According to r²SCAN, Au replacing Ni (Au_Ni) in wolframite-type NiO4W (1-in-4 replacement) (remark: not the ground state) has a net μ_spin per cell of 7 μ_B and a maximum local spin moment of 1.689 μ_B. According to PBEsol+SOC, Ni substituting for N in PtN2 in Pa-3 (1 in 16) has a net μ_spin per cell of 0.922 μ_B, a maximum local spin moment of 0.428 μ_B and a largest single-atom μ_orb (magnitude) of 0.005 μ_B. According to PBEsol, Sc replacing Gd (Sc_Gd) in fergusonite GdO4Ta in C2/c, #15 (1-in-4 replacement) has a net μ_spin per cell of 21 μ_B and a maximum local spin moment of 6.864 μ_B. According to r²SCAN+D3(BJ)-ATM, Cu substituting for Mg (next to 3 S and 1 Te) in MgZn3S2Te2 in P3m1 (1 in 6) (remark: doubtful) has a net μ_spin per cell of 0.024 μ_B and a maximum local spin moment of 0.011 μ_B. According to HSE06, vanadium replacing Zn in B1 OZn (with 6.25% vanadium) has a net μ_spin per cell of 3 μ_B and a maximum local spin moment of 2.451 μ_B. At the LDA level, Ga replacing Li (Ga_Li) in rhombohedral LiNbO3 in R3c, #161 (1-in-8 replacement) (remark: doubtful: the moment doesn't fit the electron count, so bands are partly filled on this k-mesh) shows a net μ_spin per cell of 0.536 μ_B and a maximum local spin moment of 0.088 μ_B. At the r²SCAN+rVV10 level, F replacing O (F_O) (site 1 of 3) in lithium manganese oxide (Li3MnO4) in Pmn2_1, #31 (with 6.25% fluorine) shows a net μ_spin per cell of 9 μ_B and a maximum local spin moment of 2.421 μ_B. According to TM, Ge substituting for Sb in Na4Ag2PSb in Amm2 (1 in 4) has a net μ_spin per cell of 0.924 μ_B and a maximum local spin moment of 0.190 μ_B. According to Hartree-Fock, the neutral Na self-interstitial (Na_i) in elpasolite Cl6Cs2NaSb (periodic cell with 30 atoms) has a net μ_spin per cell of 1 μ_B and a maximum local spin moment of 0.421 μ_B. At the HSE03 level, a neutral Ba vacancy (V_Ba) (site 1 of 2) in barium iron tin oxide (Ba3FeSn2O9) in P-3m1, #164 (periodic cell with 30 atoms) shows a net μ_spin per cell of 6 μ_B and a maximum local spin moment of 3.135 μ_B. At the SOGGA11 level, As replacing Te (As_Te) (site 3 of 5) in ordered WSe0.75Te1.25 in P3m1, #156 (1-in-15 replacement) (remark: doubtful) shows a net μ_spin per cell of 0.179 μ_B and a maximum local spin moment of 0.030 μ_B. At the r²SCAN+D4 level, Cl replacing Si (Cl_Si) (site 1 of 3) in orthorhombic BaSi2 (with 3.12% chlorine) shows a net μ_spin per cell of 1 μ_B and a maximum local spin moment of 0.123 μ_B. At the r²SCAN level, vanadium replacing Ti (site 2 of 5) in HfN4O6Ti5 in Cm, #8 (1-in-15 replacement) shows a net μ_spin per cell of 1 μ_B and a maximum local spin moment of 0.714 μ_B. According to SOGGA, a neutral H interstitial (H_i) in sodium yttrium oxide (NaYO2) in C2/c, #15 (periodic cell with 32 atoms) has a net μ_spin per cell of 0.999 μ_B and a maximum local spin moment of 0.110 μ_B. At the r²SCAN level, Sn replacing Cr (Sn_Cr) in manganese zinc chromium sulfide (MnZnCr4S8) in I-4m2, #119 (1-in-8 replacement) (remark: doubtful: the moment doesn't fit the electron count, so bands are partly filled on this k-mesh) shows a net μ_spin per cell of 10.11 μ_B and a maximum local spin moment of 4.257 μ_B. At the PBEsol level, N replacing O (N_O) (next to 1 Bi and 2 Ga) in gallium bismuth oxide (GaBiO4) in Cmmm, #65 (1-in-16 replacement) shows a net μ_spin per cell of 0.992 μ_B and a maximum local spin moment of 0.606 μ_B.